Simulation summary

Crystal  Space group  Method  Result
Ti2NiAl3  R-3m  HSE06  elastic tensor component C33 294.7 GPa; elastic tensor component C44 97.97 GPa; Poisson's ratio (Hill) 0.203; polycrystalline longitudinal elastic wave velocity vl 7.886 km s⁻¹; transverse sound velocity vt of the polycrystalline aggregate 4.815 km s⁻¹; θD from elastic constants 646.8 K
NaLiSeO4  I-4  PBEsol  elastic tensor component C33 35.10 GPa; elastic tensor component C44 11.76 GPa; Poisson's ratio (Hill) 0.356; polycrystalline longitudinal elastic wave velocity vl 4.127 km s⁻¹; transverse sound velocity vt of the polycrystalline aggregate 1.951 km s⁻¹; θD from elastic constants 265.0 K
Ni3ZnAl2  P4/mmm  HSE06  elastic tensor component C33 216.8 GPa; elastic tensor component C44 117.3 GPa; Poisson's ratio (Hill) 0.309
Mo2Al3  P4/m  PBEsol  elastic tensor component C33 238.5 GPa; elastic tensor component C44 117.9 GPa; Poisson's ratio (Hill) 0.274; polycrystalline longitudinal elastic wave velocity vl 6.786 km s⁻¹; transverse sound velocity vt of the polycrystalline aggregate 3.786 km s⁻¹; θD from elastic constants 509.4 K
Pt2AuAl  P4/mmm  HSE06  elastic tensor component C33 302.9 GPa; elastic tensor component C44 107.3 GPa; Poisson's ratio (Hill) 0.321; polycrystalline longitudinal elastic wave velocity vl 4.434 km s⁻¹; transverse sound velocity vt of the polycrystalline aggregate 2.277 km s⁻¹; θD from elastic constants 306.4 K
ZnAl2SnBi4  I-42m  PBEsol  elastic tensor component C33 58.58 GPa; elastic tensor component C44 25.30 GPa; Poisson's ratio (Hill) 0.301; polycrystalline longitudinal elastic wave velocity vl 3.148 km s⁻¹; transverse sound velocity vt of the polycrystalline aggregate 1.680 km s⁻¹; θD from elastic constants 174.0 K
ScRu2P2  I4/mmm  PBEsol  elastic tensor component C33 343.0 GPa; elastic tensor component C44 71.64 GPa; Poisson's ratio (Hill) 0.290; polycrystalline longitudinal elastic wave velocity vl 6.874 km s⁻¹; transverse sound velocity vt of the polycrystalline aggregate 3.737 km s⁻¹; θD from elastic constants 509.4 K
ordered Ti2CGe0.5Sn0.5  P-6m2  PBEsol  elastic tensor component C33 298.0 GPa; elastic tensor component C44 118.5 GPa; Poisson's ratio (Hill) 0.215; polycrystalline longitudinal elastic wave velocity vl 7.076 km s⁻¹; transverse sound velocity vt of the polycrystalline aggregate 4.264 km s⁻¹; θD from elastic constants 585.6 K
Hf4NiAl  I422  r²SCAN  elastic tensor component C33 141.8 GPa; elastic tensor component C44 26.74 GPa; Poisson's ratio (Hill) 0.405; polycrystalline longitudinal elastic wave velocity vl 3.675 km s⁻¹; transverse sound velocity vt of the polycrystalline aggregate 1.468 km s⁻¹; θD from elastic constants 185.9 K
LaZrZnCd  I4/mmm  PBEsol  elastic tensor component C33 94.41 GPa; elastic tensor component C44 34.80 GPa; Poisson's ratio (Hill) 0.363; polycrystalline longitudinal elastic wave velocity vl 3.728 km s⁻¹; transverse sound velocity vt of the polycrystalline aggregate 1.731 km s⁻¹; θD from elastic constants 204.5 K
Lu2WO6  I-42m  PBEsol  elastic tensor component C33 233.3 GPa; elastic tensor component C44 41.09 GPa; Poisson's ratio (Hill) 0.351; polycrystalline longitudinal elastic wave velocity vl 4.871 km s⁻¹; transverse sound velocity vt of the polycrystalline aggregate 2.335 km s⁻¹; θD from elastic constants 329.0 K
W2VMoC4  R3m  PBEsol  elastic tensor component C33 531.2 GPa; elastic tensor component C44 230.2 GPa; Poisson's ratio (Hill) 0.284; polycrystalline longitudinal elastic wave velocity vl 7.159 km s⁻¹; transverse sound velocity vt of the polycrystalline aggregate 3.929 km s⁻¹; θD from elastic constants 607.9 K
CsSrCO3F  P-6m2  PBEsol  elastic tensor component C33 88.03 GPa; elastic tensor component C44 15.55 GPa; Poisson's ratio (Hill) 0.305; polycrystalline longitudinal elastic wave velocity vl 4.311 km s⁻¹; transverse sound velocity vt of the polycrystalline aggregate 2.284 km s⁻¹; θD from elastic constants 293.8 K
MgLaCu2P2  P-3m1  r²SCAN  elastic tensor component C33 110.4 GPa; elastic tensor component C44 23.95 GPa; Poisson's ratio (Hill) 0.313; polycrystalline longitudinal elastic wave velocity vl 5.106 km s⁻¹; transverse sound velocity vt of the polycrystalline aggregate 2.664 km s⁻¹; θD from elastic constants 341.6 K
Ir3CuAl4  P4/mmm  PBEsol  elastic tensor component C33 282.5 GPa; elastic tensor component C44 128.8 GPa; Poisson's ratio (Hill) 0.280; polycrystalline longitudinal elastic wave velocity vl 5.508 km s⁻¹; transverse sound velocity vt of the polycrystalline aggregate 3.044 km s⁻¹; θD from elastic constants 426.8 K
ZrMo3S6Te2  P3m1  rVV10  elastic tensor component C33 57.46 GPa; elastic tensor component C44 9.14 GPa; maximum site-projected spin moment 0.047 μB; Poisson's ratio (Hill) 0.291